Q: What does MS-B86bl give for an Ir atom occupying a Ga lattice site in GaV2C (No. 194) (12.5% Ir) (remark: doubtful: the cell isn't fully relaxed)?
A: The DOS near EF (about ±0.4 eV) is 0.561 states/eV per atom.

Q: What does r2SCAN give for Ag substituting for Cu in TiNb3Co7Cu (R3m) (1 in 4)?
A: The DOS near EF (about ±0.4 eV) is 1.275 states/eV per atom.

Q: What does HSE06 give for Au substituting for Ni in Y5NiPb3 (P63/mcm) (1 in 4)?
A: The DOS near EF (about ±0.4 eV) is 0.542 states/eV per atom.

Q: What does PBEsol give for Ga2Zr5C3 (No. 12) (remark: doubtful: it relaxed to a cell whose proportions differ from the given one's by over 8%)?
A: The DOS near EF (about ±0.4 eV) is 0.345 states/eV per atom.

Q: What does HSE06 give for Pt substituting for Ta in Ta2Si (I4/mcm) (1 in 16)?
A: The DOS near EF (about ±0.4 eV) is 0.416 states/eV per atom.

Q: What does HSE06 give for an Y atom occupying a La lattice site (13-fold site) in CoLa6Te2 (No. 157) (1 in 18)?
A: The DOS near EF (about ±0.4 eV) is 0.822 states/eV per atom.

Task: estimate the PBEsol result for Pd substituting for Cu in TaRhCu4 (F-43m) (25% Pd).
Answer: DOS near EF (about ±0.4 eV) 0.555 states/eV per atom

Task: estimate the r2SCAN+SOC result for a neutral Ag vacancy (site 2 of 3) in Ag3Cu (P4/nmm) (32-atom cell).
Answer: DOS near EF (about ±0.4 eV) 0.279 states/eV per atom